DFT-r2SCAN gives monoclinic BaGeAs2O8 (C2/m) (+1.6% biaxial strain in the (001) plane) a median optical transition energy of 10.62 eV, an energy relative to the unstrained structure of 3.804 meV/atom and an average of the two in-plane principal stresses (tension taken as positive) of 2.976 GPa.
TASK gives cubic SiC2N4 (Pn-3m) (+3.6% biaxial strain in the (111) plane) a median optical transition energy of 7.707 eV.
optPBE-vdW predicts that SnGeO4 (I-4) has a median optical transition energy of 8.662 eV.
PBEsol+D3 predicts that tetragonal Na2HCl (P4/mmm) has a median optical transition energy of 6.994 eV.
DFT-r2SCAN predicts that β-AgGaO2 (+0.5% biaxial strain in the (100) plane) has a median optical transition energy of 6.680 eV, an energy relative to the unstrained structure of 0.261 meV/atom and an average of the two in-plane principal stresses (tension taken as positive) of 0.671 GPa.
r2SCAN+D4 predicts that monoclinic BiSeI (P2_1/m) has a median optical transition energy of 3.920 eV.
M11 gives monoclinic PbSnMgTe3 (C2) a median optical transition energy of 7.119 eV.
DFT-r2SCAN predicts that RbTaF6 (R-3m) has a median optical transition energy of 12.86 eV.
DFT-PBEsol predicts that tetragonal ordered FrNa0.5Li0.5Se (P-4m2) (+1.5% uniaxial strain along [100]) has a median optical transition energy of 5.175 eV, an energy relative to the unstrained structure of 0.544 meV/atom and an axial stress under uniaxial loading (tensile positive) of 0.387 GPa.
rMGGAC predicts that tetragonal CBrN (I4mm) (at 2 GPa) has a median optical transition energy of 9.072 eV.
DFT-PBEsol predicts that tetragonal Sc4In3N7 (I4/mmm) (at 12 GPa) has a median optical transition energy of 5.085 eV.
mBJ predicts that rhombohedral NaLiTiTeO6 (R3) has a median optical transition energy of 8.730 eV.
TASK gives hexagonal PbTe (P6_3/mmc) (+2% uniaxial strain along [0001]) a median optical transition energy of 3.342 eV.
DFT-r2SCAN gives rhombohedral La2PbTiO6 (R3) a median optical transition energy of 6.723 eV.
r2SCAN+D3(BJ) gives PtN2O2 (R-3m) (-2.4% uniaxial strain along [1-100]) a median optical transition energy of 5.622 eV, an energy relative to the unstrained structure of 5.075 meV/atom and an axial stress under uniaxial loading (tensile positive) of -4.518 GPa.
rev-vdW-DF2 gives orthorhombic BNH5I (Cmc2_1) a median optical transition energy of 7.573 eV.
DFT-r2SCAN gives rhombohedral Mg2InSbO6 (R3) a median optical transition energy of 9.836 eV.
DFT-r2SCAN predicts that orthorhombic BaIn4O7 (Pmmn) has a median optical transition energy of 8.269 eV.
DFT (LDA) gives CdGeP2 chalcopyrite (+2.4% biaxial strain in the (110) plane) a median optical transition energy of 3.193 eV.
DFT-PBEsol gives cubic Rb2AgYF6 (Fm-3m) a median optical transition energy of 12.86 eV.
HSE06+BSE gives monoclinic AlBiO3 (C2/m) (+2% biaxial strain in the (001) plane) a median optical transition energy of 6.402 eV.
MS1 predicts that trigonal Al6NP4As (P3m1) (at 6 GPa) has a median optical transition energy of 5.689 eV.
DFT-PBEsol predicts that orthorhombic ordered Sn0.25Ge0.75Se0.75Te0.25 (Amm2) (+2% biaxial strain in the (100) plane, other dimensions held) has a median optical transition energy of 1.632 eV, an energy relative to the unstrained structure of 6.377 meV/atom and an average of the two in-plane principal stresses (tension taken as positive) of 2.125 GPa.
TASK predicts that In2Al5P6As (R3m) has a median optical transition energy of 5.818 eV.
DFT-r2SCAN gives rhombohedral Zn3Al2S5Se (R3) a median optical transition energy of 6.883 eV.
DFT-r2SCAN predicts that Tl2ZnF4 (I4/mmm) (+1% biaxial strain in the (001) plane) has a median optical transition energy of 7.795 eV, an energy relative to the unstrained structure of 0.618 meV/atom and an average of the two in-plane principal stresses (tension taken as positive) of 0.806 GPa.
DFT-PBEsol predicts that tetragonal BaZrO3 (I4/mcm) (+2.25% shear strain between [100] and [001]) has a median optical transition energy of 8.123 eV, an energy relative to the unstrained structure of 1.700 meV/atom and a tangential stress of 1.750 GPa.
BEEF-vdW predicts that orthorhombic Ag2GeSSe2 (Cmc2_1) has a median optical transition energy of 3.163 eV.
DFT-r2SCAN gives gurimite (Ba3V2O8) (+1% uniaxial strain along [1-100], other dimensions held) a median optical transition energy of 7.960 eV, an energy relative to the unstrained structure of 0.427 meV/atom and an axial stress under uniaxial loading (tensile positive) of 1.099 GPa.
DFT (LDA) gives SnPtSe4 (C2/m) a median optical transition energy of 2.431 eV.
DFT-r2SCAN predicts that MgSiO3 post-perovskite (Cmcm) (at 1.5 GPa) has a median optical transition energy of 14.52 eV.
DD-r2SCANH gives orthorhombic ordered MgS0.25Se0.5Te0.25 (Aem2) a median optical transition energy of 7.644 eV.